When a B substitutional on N in Zr₃AlN (Cmcm) (1 out of 6) is calculated with r2SCAN meta-GGA, the lattice constant a is 3.390 Å, the lattice constant b is 11.56 Å, the lattice constant c is 9.064 Å, the mean distance from the doped site to its 6 nearest neighbours is 2.359 Å and the change in volume per atom is 1.543 %.
We ran DFT (PBEsol) on Ag₂AuVS₄ (I4̄2m) and found that its lattice constant a is 5.532 Å, its lattice constant c is 11.00 Å, its density is 5.841 g/cm³, its mean distance to the nearest neighbour is 2.285 Å and its shortest distance between two atoms is 2.172 Å.
We ran DFT (PBEsol) on Ir₂Co₅ (R3̄m) and found that its lattice constant a is 2.585 Å and its lattice constant c is 42.75 Å.
When Cu₆BiO₈ (Fm3̄m) is calculated with r2SCAN meta-GGA, the lattice constant a is 9.278 Å.
We ran r2SCAN meta-GGA on a Rh substitutional on Ru in RuO₂ (Pa3̄) (1 out of 8) and found that its lattice constant a is 4.838 Å, its mean distance from the doped site to its 6 nearest neighbours is 2.010 Å and its change in volume per atom is -0.015 %.
When ScNbPd₁₄ (P4/mmm) is calculated with r2SCAN meta-GGA, the lattice constant a is 5.577 Å and the lattice constant c is 7.828 Å.
We ran r2SCAN meta-GGA on a Mo substitutional on Hf in HfTiAg₂ (P4mm) (1 out of 8) and found that its lattice constant a is 3.339 Å, its lattice constant c is 6.431 Å, its mean distance from the doped site to its 14 nearest neighbours is 3.046 Å and its change in volume per atom is -0.973 %.
We ran r2SCAN meta-GGA on a Si substitutional on Be in B3 BeSe (1 out of 27) and found that its lattice constant a is 5.203 Å, its mean distance from the doped site to its 4 nearest neighbours is 2.549 Å and its change in volume per atom is 2.380 %.
When an Al substitutional on Ga in Ga₂Te₅ (I4/m) (1 out of 16) is calculated with r2SCAN meta-GGA, the lattice constant a is 8.151 Å, the lattice constant c is 6.920 Å, the mean distance from the doped site to its 4 nearest neighbours is 2.649 Å and the change in volume per atom is 0.094 %.
When a Si substitutional on Cd in chalcopyrite CdGeAs₂ (1 out of 8) is calculated with r2SCAN meta-GGA, the lattice constant a is 5.978 Å, the lattice constant c is 11.28 Å, the mean distance from the doped site to its 4 nearest neighbours is 2.426 Å and the change in volume per atom is -0.445 %.
When ThP₂S₆ (P4₂/m) is calculated with r2SCAN meta-GGA, the lattice constant a is 7.017 Å, the lattice constant c is 9.936 Å, the density is 3.302 g/cm³, the mean distance to the nearest neighbour is 2.110 Å and the shortest distance between two atoms is 2.010 Å.
We ran HSE06 hybrid DFT on MgZnSe₂ (I4̄2d) and found that its lattice constant a is 5.832 Å, its lattice constant c is 11.60 Å, its density is 4.167 g/cm³, its mean distance to the nearest neighbour is 2.499 Å and its shortest distance between two atoms is 2.476 Å.
We ran r2SCAN meta-GGA on Ir substituting for Nb in CrB-type NbB (Cmcm) (1 in 14) and found that its lattice constant a is 3.282 Å, its lattice constant b is 8.778 Å, its lattice constant c is 3.141 Å, its mean distance from the doped site to its 7 nearest neighbours is 2.432 Å and its change in volume per atom is -0.944 %.
We ran r2SCAN meta-GGA on a Sc substitutional on Zr (next to 12 Al and 4 Zr) in YZr₃Al₈ (R3m) (1 out of 12) and found that its lattice constant a is 5.364 Å, its lattice constant c is 26.33 Å, its mean distance from the doped site to its 16 nearest neighbours is 3.170 Å and its change in volume per atom is 0.110 %.
When Rb₃Cd₂Cl₇ (I4/mmm) is calculated with HSE06 hybrid DFT, the lattice constant a is 5.260 Å, the lattice constant c is 26.61 Å, the density is 3.290 g/cm³, the mean distance to the nearest neighbour is 2.805 Å and the shortest distance between two atoms is 2.564 Å.
We ran r2SCAN meta-GGA on Al substituting for Si in Zn2GeSiAs4 (I-42m) (1 in 4) and found that its lattice constant a is 5.565 Å, its lattice constant c is 11.41 Å, its mean distance from the doped site to its 4 nearest neighbours is 2.446 Å and its change in volume per atom is 0.543 %.